Task: estimate the r2SCAN+D3(BJ) result for WMo<sub>3</sub>S<sub>2</sub>Se<sub>6</sub> (space group Cm, No. 8) (-4.5% biaxial strain in the (100) plane, other dimensions held).
Answer: elastic strain energy 68.78 meV per atom and half-trace of the in-plane stress tensor (compression negative) -13.51 GPa

Q: What does DFT-r2SCAN give for CaMgGe (space group F-43m) (-3% biaxial strain in the (111) plane, other dimensions held)?
A: The elastic strain energy is 17.54 meV per atom and the half-trace of the in-plane stress tensor (compression negative) is -3.722 GPa.

Q: What does PET-MAD-S 1.6 (machine-learned potential) give for Ta<sub>5</sub>TiC<sub>6</sub> (space group C2/m, No. 12) (-1.5% biaxial strain in the (001) plane)?
A: The elastic strain energy is 6.390 meV per atom and the half-trace of the in-plane stress tensor (compression negative) is -6.234 GPa.

Task: estimate the GFN1-xTB (tight binding) result for δ′-Ti<sub>2</sub>N (+1.5% biaxial strain in the (001) plane, other dimensions held).
Answer: elastic strain energy 7.937 meV per atom and half-trace of the in-plane stress tensor (compression negative) 6.054 GPa